{"formula": "Si (silicon)", "sg": "Fd-3m", "case": "niobium on the silicon site at the undissociated 60° dislocation, Burgers vector 1/2⟨110⟩, line along ⟨110⟩, glide plane (111), core structure: glide set, with a 5/7 ring and its core atoms paired along the line, one defect per 15.4 Å of line", "xc": "r2SCAN", "remark": "this method missed its lab check; the clean dislocation would itself be charged", "defect–dislocation interaction energy at EF = Eg/2 above the VBM, attraction counted as positive, charge +1 at the core and 0 in bulk [eV]": 1.71}
{"formula": "GaSb (gallium antimonide)", "sg": "F-43m", "case": "Cd_Ga substitutional defect at a 90° Shockley partial with Ga core, Burgers vector 1/6⟨112⟩, line along ⟨110⟩, glide plane (111), core structure: glide set, with the double-period reconstruction, one defect per 17.3 Å of line", "xc": "HSE06 on r²SCAN geometries", "remark": "the same calculation in r2SCAN missed its lab check in Si; includes the potential of a charged line, which depends on the cell; an electronic state is unsure", "dislocation binding energy for a Fermi level 0.1 eV above the valence band maximum, positive if attractive [eV]": 0.57, "dislocation binding energy for a Fermi level 0.68 eV above the valence band maximum, positive if attractive [eV]": 0.16}
{"formula": "InP", "sg": "F-43m", "case": "Fe on In's site at the In core of the 90° Shockley partial, Burgers vector 1/6⟨112⟩, line along ⟨110⟩, glide plane (111), core structure: glide set, with the double-period reconstruction, one defect per 16.7 Å of line", "xc": "HSE06 on r²SCAN geometries", "remark": "the same calculation in r2SCAN missed its lab check in Si; includes the potential of a charged line, which depends on the cell", "dislocation binding energy for a Fermi level 0.82 eV above the valence band maximum, positive if attractive [eV]": 0.71, "dislocation binding energy for a Fermi level 1.35 eV above the valence band maximum, positive if attractive [eV]": -0.12}
{"formula": "SiC (silicon carbide)", "sg": "F-43m", "case": "silicon interstitial at the C-core 90-degree Shockley partial, Burgers vector 1/6⟨112⟩, line along ⟨110⟩, glide plane (111), core structure: glide set, with the double-period reconstruction, one defect per 12.3 Å of line", "xc": "dielectric-dependent r²SCAN hybrid on r²SCAN geometries", "remark": "the same calculation in r2SCAN missed its lab check in Si; an electronic state is unsure", "defect–dislocation interaction energy at EF = Eg/2 above the VBM, attraction counted as positive, charge +1 at the core and +3 in bulk [eV]": 5.31}